With PET-OMat-S (machine-learned potential), we obtain for ilmenite-type MnGeO3 (R-3) (+2% uniaxial strain along [0001]) a ΔE vs. the undeformed cell of 2.703 meV per atom and a uniaxial stress (+ tensile, − compressive) of 3.951 GPa.

Calculations on Ba2SeS (P4/mmm) (+3.6% biaxial strain in the (001) plane) with rev-vdW-DF2 yield a ΔE vs. the undeformed cell of 24.93 meV per atom and an average of the two in-plane principal stresses (tension taken as positive) of 3.008 GPa.

With SevenNet-0 (machine-learned potential), we obtain for TaNbN2 (P-62m) (+1.5% shear strain between [1-100] and [0001]) a ΔE vs. the undeformed cell of 1.127 meV per atom and a shear stress of 2.184 GPa.

With PET-MAD-S 1.6+D3(BJ) (machine-learned potential), we obtain for Sb2SSeI2 (Pmn21) (-3% biaxial strain in the (001) plane, other dimensions held) a ΔE vs. the undeformed cell of 10.52 meV per atom and an average of the two in-plane principal stresses (tension taken as positive) of -1.983 GPa.

With PET-OMat-S (machine-learned potential), we obtain for MoSiC2 (P3m1) (+0.75% biaxial strain in the (0001) plane) a ΔE vs. the undeformed cell of 1.441 meV per atom and an average of the two in-plane principal stresses (tension taken as positive) of 2.579 GPa.

Calculations on Zr5Te2Se2 (C2/m) (+2% biaxial strain in the (100) plane) with MACE-MPA-0 (machine-learned potential) yield a ΔE vs. the undeformed cell of 6.138 meV per atom and an average of the two in-plane principal stresses (tension taken as positive) of 1.973 GPa.

Calculations on MgCd3Zn2O6 (P3m1) (sheared by +1.12% between the [11-20] and [1-100] axes) with DFT-PBE yield a ΔE vs. the undeformed cell of 0.156 meV per atom and a shear stress of 0.301 GPa.

Calculations on NaAuTe (P63/mmc) (+0.5% uniaxial strain along [0001]) with vdW-DF yield a ΔE vs. the undeformed cell of 0.082 meV per atom and a uniaxial stress (+ tensile, − compressive) of 0.186 GPa.

With DFT (LDA), we obtain for antifluorite Na2S (Fm-3m) ((001) biaxial strain, ε = -1.6%) a ΔE vs. the undeformed cell of 2.477 meV per atom and an average of the two in-plane principal stresses (tension taken as positive) of -1.121 GPa.

Calculations on A15 Ti3Au (+2% (001) biaxial strain, out-of-plane dimension fixed) with PET-MAD-S 1.6 (machine-learned potential) yield a ΔE vs. the undeformed cell of 13.24 meV per atom and an average of the two in-plane principal stresses (tension taken as positive) of 6.200 GPa.

Calculations on Bi2Te2Se (R-3m) (-1% biaxial strain in the (0001) plane) with GFN1-xTB (tight binding) yield a ΔE vs. the undeformed cell of 0.907 meV per atom and an average of the two in-plane principal stresses (tension taken as positive) of -0.510 GPa.

With DFT-r2SCAN, we obtain for SiGe (Ama2) (+1.6% uniaxial strain along [100]) a ΔE vs. the undeformed cell of 2.533 meV per atom and a uniaxial stress (+ tensile, − compressive) of 2.444 GPa.

Calculations on MgCdNF (P3m1) ((0001) biaxial strain, ε = -1.5%) with PET-OMat-S (machine-learned potential) yield a ΔE vs. the undeformed cell of 2.989 meV per atom and an average of the two in-plane principal stresses (tension taken as positive) of -2.058 GPa.

With PET-OMat-S (machine-learned potential), we obtain for CoFe (R-3m) (ε_[0001] = -0.75%, uniaxial) a ΔE vs. the undeformed cell of 0.438 meV per atom and a uniaxial stress (+ tensile, − compressive) of -1.647 GPa.

Calculations on anti-CdCl2-type Cs2O (R-3m) ((0001) biaxial strain, ε = +1.2%) with PBEsol+D3(BJ) yield a ΔE vs. the undeformed cell of 0.681 meV per atom and an average of the two in-plane principal stresses (tension taken as positive) of 0.336 GPa.

Calculations on MnCoPt (I4mm) ((100) biaxial strain, ε = +1%) with SevenNet-0 (machine-learned potential) yield a ΔE vs. the undeformed cell of -0.247 meV per atom and an average of the two in-plane principal stresses (tension taken as positive) of -0.126 GPa.